DFT (r2SCAN) predicts that cubic AuTi₃C in Pm-3m, no. 221 has an absorption of a small sphere in water (400 to 700 nm) of 12 μm²/μm³ and an absorption of a small sphere in water (700 to 1350 nm) of 3.8 μm²/μm³. r²SCAN+rVV10 predicts that orthorhombic bis(methylammonium) hexafluorosilicate (C₂H₁₂F₆N₂Si) in Pnnm, no. 58 has an elastic constant (C44) of 4.5 GPa, an elastic constant (C55) of 2.4 GPa and an elastic constant (C66) of 8.0 GPa. DFT (r2SCAN) predicts that Sc3NiAl3Sn2 in P-62m has a wavelength (dip in reflectance) of 560 nm and a reflectance (dip in reflectance) of 46 %. hybrid DFT (HSE06) predicts that monoclinic Ta₆CrC₃S₆ in C2/m, no. 12 has a computed band gap of 0.00 eV. DFT (r2SCAN) predicts that monoclinic OsRb₅O₆ in C2/m, no. 12 has a sizes of spin moments (with spin-orbit coupling, Os) of 0.38 μB and a net spin moment (with spin-orbit coupling) of 0.93 μB per formula unit. r²SCAN+rVV10 predicts that triclinic C₉H₁₂N₄O₃ in P-1, no. 2 has an electron mass (at 14° from the normal to the ac plane) of 8.3 m_e, an electron mass (at 14° from c) of 15 m_e and an electron mass (at 8° from the normal to the bc plane) of 30 m_e. DFT (r2SCAN) gives monoclinic Pt₃Pd₄Co in C2/m, no. 12 a nearest neighbours (Co–Pd) of 2.68 Å, a nearest neighbours (Pd–Pt) of 2.70 Å and a nearest neighbours (Pt–Pt) of 2.73 Å. r²SCAN+rVV10 gives TlCu2TcCl8 in P-1 a mean electron mass of 7.10 m_e.